Computed values

Q: What does HSE06@PBE give for a two-dimensional (2D) nanosheet of monoclinic Bi4 S1 Se5 [Pm] (thickness 1 layer)?
A: The calculated band gap is 1.49 eV.

Task: estimate the PBE0 result for Sb<sub>Se</sub> (site 1 of 2) in rhombohedral Cd5 S3 Se2 [R3m] (dopant: Sb, 16.7%) (remark: doubtful: a missing or small moment may come from starting with too little spin, or none).
Answer: calculated largest gap near E<sub>F</sub> 0.849 eV, calculated highest occupied to lowest unoccupied eigenvalue gap 0.000 eV, total spin moment per cell 0.000 Bohr magnetons and maximum local spin moment 0.000 Bohr magnetons

Task: estimate the EAM (force field) result for the (001) face of monoclinic Fe1 Ni2 [P2/m] (6.0 Å slab).
Answer: surface energy per unit area 1.72 J m⁻²

Q: What does DFT (PBE) give for the (110) face of tetragonal Fe1 Mn1 [P4/mmm] (3.4 Å slab) (remark: doubtful)?
A: The E<sub>vac</sub> − E<sub>F</sub> is 3.82 eV.

Q: What does HSE06@PBE give for neutral V<sub>H</sub> in rock-salt NaH (32-atom supercell)?
A: The calculated largest gap near E<sub>F</sub> is 2.449 eV, the calculated highest occupied to lowest unoccupied eigenvalue gap is 0.876 eV, the total spin moment per cell is 1 Bohr magnetons and the maximum local spin moment is 0.020 Bohr magnetons.

Q: What does DFT (PBE) give for the (11-20) face of trigonal C1 Nb1 V1 [P3m1] (7.6 Å slab)?
A: The E<sub>vac</sub> − E<sub>F</sub> is 3.41 eV.

Q: What does DFT (PBEsol) give for a two-dimensional (2D) nanosheet of Mo1 Se3 Te1 W1?
A: The mean nearest-neighbour distance is 2.549 Å, the thickness t measured between outermost atomic centres is 3.545 Å, the unit cell dimension a is 3.321 Å, the lattice parameter b is 5.746 Å, the mean interatomic distance between selenium and its 3 nearest neighbouring atoms is 2.524 Å and the mean interatomic distance between tellurium and its 3 nearest neighbouring atoms is 2.693 Å.

Task: estimate the DFT (PBEsol) result for neutral In<sub>Al</sub> (site 2 of 3) in monoclinic Al3 In1 O6 [Cm] (30 atoms per supercell, pure elements as reference).
Answer: E<sub>form</sub> 3.82 eV

Task: estimate the DFT (PBEsol) result for the (001) face of monoclinic Ge1 Si1 Ti1 [P2/c] (4.3 Å slab).
Answer: near-Fermi-level density of states (DOS, window half-width ≈ 0.2 eV) 0.810 states/eV per atom

Q: What does DFT (PBEsol) give for neutral V<sub>Ge</sub> (next to 3 Ge and 1 Sn) in hexagonal Ge3 Sn1 [P6<sub>3</sub>mc] (32-atom supercell) (remark: doubtful)?
A: The total spin moment per cell is 0.105 Bohr magnetons and the maximum local spin moment is 0.003 Bohr magnetons.

Task: estimate the DFT (PBE) result for the (100) surface of Ga4AlAs5 [I-4] (4.5 Å film).
Answer: E<sub>vac</sub> − E<sub>F</sub> 4.69 eV

Q: What does HSE06@PBE give for a two-dimensional (2D) nanosheet of monoclinic Ga3 Se1 Te2 [Cm] (thickness 1 layer) (remark: doubtful)?
A: The EA is 3.46 eV.

Task: estimate the rev-vdW-DF2 result for rhombohedral Mo1 S6 Sn2 [R-3].
Answer: average volume per atom 21.6 Å³/atom

Q: What does r2SCAN meta-GGA give for the (010) face of orthorhombic Mo2 Ta1 W1 [Cmm2] (11.4 Å slab)?
A: The surface energy per unit area is 3.04 J m⁻².

Q: What does DFT (PBEsol) give for neutral H<sub>i</sub> in tetragonal Ba1 F4 Pd1 [I4/mcm] (24-atom supercell)?
A: The total spin moment per cell is 0.999 Bohr magnetons and the maximum local spin moment is 0.829 Bohr magnetons.

Task: estimate the DFT (PBEsol) result for the (11-20) face of trigonal Al1 In2 N1 P2 [P3m1] (7.7 Å slab).
Answer: EA 4.46 eV

Q: What does DFT (PBE) give for rock-salt EuO?
A: The unit cell dimension a is 5.057 Å, the crystallographic density D<sub>x</sub> is 8.628 g/cc, the mean nearest-neighbour distance is 2.528 Å and the closest atom–atom distance is 2.528 Å.
In the lab, EuO (Fm-3m) shows a = 5.144 Å (298.15 K) and a density of 8.25 g/cm³ (halite, calculated from molar volume).

Task: estimate the r2SCAN meta-GGA result for tetragonal In1 S1 Se3 Zn3 [P4/mmm].
Answer: crystallographic density D<sub>x</sub> 6.127 g/cc, mean nearest-neighbour distance 2.667 Å, unit cell dimension a 5.428 Å, unit cell dimension c 5.334 Å, mean interatomic distance between indium and its 6 nearest neighbouring atoms 2.698 Å and mean interatomic distance between zinc and its 6 nearest neighbouring atoms 2.698 Å

Task: estimate the PW91 result for the (11-20) face of trigonal Cd3 Se1 Te2 [P3m1] (8.9 Å slab).
Answer: calculated smallest valence-to-conduction band gap at the same k-point 1.454 eV

Q: What does DFT (PBE) give for tetragonal Fe2 Ge2 La1 [I4/mmm]?
A: The formation energy from the elements is -0.44 eV atom⁻¹.

Q: What does TPSS give for tetragonal O8 P2 Sc1 Y1 [I-4m2] (remark: doubtful: it includes the strain energy of another functional's geometry)?
A: The mixing energy relative to ScPO<sub>4</sub> and YPO<sub>4</sub> in the I41/amd structure is 18.94 meV/atom.

Task: estimate the SevenNet-0 (machine-learned potential) result for a neutral Sn vacancy (next to 3 Si and 1 Sn) in SiSn [R-3m] (32-atom cell, Si-rich).
Answer: E<sub>form</sub> 2.39 eV

Task: estimate the DFT (PBE) result for Al<sub>Cd</sub> in tetragonal Cd1 Cr2 S4 [I4<sub>1</sub>/amd] (site fraction 1/4).
Answer: unit cell dimension a 7.241 Å, unit cell dimension c 10.24 Å, average of the 4 shortest interatomic distances from the doping site 2.322 Å and per-atom volume change ΔV/V<sub>0</sub> -2.199 %

Q: What does DFT (PBE) give for P substituting for S in Hg2STe [P-4m2] (under -0.5% of biaxial strain in the (001) plane, 1 in 8)?
A: The substitution energy is 0.89 eV.